First-principles data

crystal  space group  system  functional  remark  result
ordered Sc<sub>0.5</sub>In<sub>1.5</sub>ZnN  Amm2  -  DFT (r2SCAN)  -  density of states within about 0.4 eV of the Fermi energy 0.284 states/eV per atom
Sr4MnRe3Si4  I-42m  -  PET-OMat-S (machine-learned potential)  not the ground state  transverse sound velocity v<sub>t</sub> of the polycrystalline aggregate 1.597 km s⁻¹; Debye temperature from elastic constants 183.9 K
Pt1 Ru1(110) slab  P4/nmm  film thickness 5.7 Å  DFT (PBEsol)  doubtful  density of states within about 0.2 eV of the Fermi energy 1.075 states/eV per atom
As1 S2 Sb2  C2/m  Ni replacing Sb (Ni<sub>Sb</sub>) (3-fold site), 1 in every 12 substituted  rVV10  doubtful: the moment doesn't fit the electron count, so bands are partly filled on this k-mesh  density of states within about 0.4 eV of the Fermi energy 0.177 states/eV per atom; spin polarization ratio near the Fermi energy 2.70 %; net μ<sub>spin</sub> per cell 0.728 μ_B; largest on-site spin moment 0.305 μ_B
γ-TiAl  P4/mmm  Y substituting for Ti, 1 in 16  DFT (PBEsol)  -  substitutional energy 0.91 eV
Ca1 Ge2 O5  Pbam  As replacing O (As<sub>O</sub>) (site 1 of 4), 1 in every 20 substituted  r2SCAN0  -  calculated gap between the highest occupied and lowest unoccupied levels 2.066 eV; net μ<sub>spin</sub> per cell 1 μ_B; largest on-site spin moment 0.430 μ_B
B1 Ni2  I4/mcm  Rh replacing Ni (Rh<sub>Ni</sub>), 1 in every 16 substituted  hybrid DFT (HSE06)  doubtful: it includes the strain energy of another functional's geometry  substitutional energy 0.01 eV
C1 Si5 Sn2  I-4  -  hybrid DFT (HSE06)  -  average electron effective mass 0.24 mₑ
C1 Mo1 S1  Cmc2<sub>1</sub>  -  PET-OMat-S (machine-learned potential)  -  cell volume per atom 11.8 Å³/atom
Ag1 Al9 Cu1 Pt1  P4mm  neutral interstitial C atom (C<sub>i</sub>), calculated in a cell of 48 atoms  DFT (r2SCAN)  -  displacement d<sub>max</sub> of the most displaced host atom 0.082 Å
Se2 Te1  -  Bi replacing Te (Bi<sub>Te</sub>) in a sheet, 1 in every 12 substituted  DFT (PBEsol)  -  ionization potential (IP) 5.21 eV
ordered In<sub>0.3</sub>Ga<sub>0.1</sub>Al<sub>0.6</sub>As<sub>0.6</sub>Sb<sub>0.4</sub>  C2  -  hybrid DFT (HSE06)  -  formation energy from the elements -0.38 eV atom⁻¹
As2 Au3 K1 Na2  R-3m  Sr replacing Na (Sr<sub>Na</sub>), 1 in every 8 substituted  DFT-LDA  doubtful: it includes the strain energy of another functional's geometry  substitutional energy -1.06 eV
Cu2 Hf1 S4 Zn1  P-42m  -  DFT-LDA  -  Hill-averaged shear modulus G<sub>H</sub> 19.94 GPa; VRH Young's modulus 56.05 GPa; C11 122.2 GPa; C12 93.73 GPa; C13 86.44 GPa; C33 114.5 GPa
Cu1 Ga4 In1 O8  F-43m  neutral O-site vacancy (V<sub>O</sub>) (next to 3 Ga and 1 In), supercell size: 28 atoms, reference: pure elements  r2SCAN+rVV10  doubtful: it includes the strain energy of another functional's geometry  defect formation enthalpy ΔH<sub>f</sub> 4.34 eV
PtNi6Ge  P-6m2  neutral Pt-on-Ni antisite (site 2 of 2), 24-atom cell  DFT (PBEsol)  doubtful  net μ<sub>spin</sub> per cell 4.811 μ_B
NbGa  I41/amd  (110) surface, 7.7 Å film  DFT (PBEsol)  -  workfunction 4.60 eV
InNiGe  F-43m  -  rVV10  -  density of states within about 0.2 eV of the Fermi energy 0.344 states/eV per atom; mean Fermi velocity ⟨v<sub>F</sub>⟩ 9.062 10⁵ m/s
ordered PbSnSe<sub>0.5</sub>Te<sub>1.5</sub>(010) slab  C2/m  film thickness 11.1 Å  DFT (PBEsol)  -  calculated bandgap 0.00 eV
Sr2Ag4GaSn3  C222  La substituting for Sr, 1 in 6  hybrid DFT (HSE06)  -  substitutional energy -0.79 eV
Lu3NiGa2InGe2  Amm2  -  PET-OMat-S (machine-learned potential)  -  Hill-averaged shear modulus G<sub>H</sub> 35.30 GPa; VRH Young's modulus 91.68 GPa; highest zone-center phonon frequency of the computed cell 200.3 cm⁻¹; alloy formation enthalpy from the P-62m parent compounds Lu<sub>3</sub>NiGa<sub>2</sub>Ge<sub>3</sub> and Lu<sub>3</sub>NiGa<sub>2</sub>In<sub>3</sub> 7.276 meV per atom; Hill-averaged Poisson ratio 0.299; polycrystalline longitudinal sound velocity 3.628 km s⁻¹
N4 Ta2 Zn1  Fd-3m  -  MACE-MPA-0 (machine-learned potential)  -  formation energy from the elements -0.84 eV atom⁻¹
Ra2TeH2  I4/mmm  -  DFT (r2SCAN)  -  formation energy from the elements -1.13 eV atom⁻¹
Ge2 Ni3  P2/c  -  DFT (r2SCAN)  -  unit cell dimension a 3.783 Å; lattice parameter b 6.690 Å; unit-cell parameter c 4.944 Å
Cs1 F6 Hg1 Na1(11-20) slab  P312  film thickness 11.8 Å  DFT (r2SCAN)  -  electron affinity (EA) 7.79 eV
Sc2 Sn1 Zn2(100) slab  P4/mbm  film thickness 13.6 Å  DFT-LDA  doubtful: it includes the strain energy of another functional's geometry  surface energy 1.46 J/m²
Co1 Ru1 Sc2(110) slab  Fm-3m  film thickness 6.6 Å  WC  -  calculated bandgap 0.00 eV
WMo3S6Te2  Pm  -  hybrid DFT (HSE06)  -  calculated max. energy gap near E<sub>F</sub> 1.264 eV; calculated gap between the highest occupied and lowest unoccupied levels 1.264 eV
ordered Sc<sub>0.5</sub>In<sub>0.25</sub>Ga<sub>0.25</sub>N  R3m  -  PBE0  -  calculated max. energy gap near E<sub>F</sub> 2.837 eV; calculated gap between the highest occupied and lowest unoccupied levels 2.837 eV
Ge2 Te3  R-3m  two-dimensional structure, 1-layer  rev-vdW-DF2  -  workfunction 5.11 eV
Bi2 La3 Te1(001) slab  Immm  film thickness 13.8 Å  DFT-LDA  doubtful: it includes the strain energy of another functional's geometry  surface energy 1.13 J/m²
In2 La1 Pd1(001) slab  Cmcm  film thickness 18.7 Å  r2SCAN+D3(BJ)+SOC  -  workfunction 3.94 eV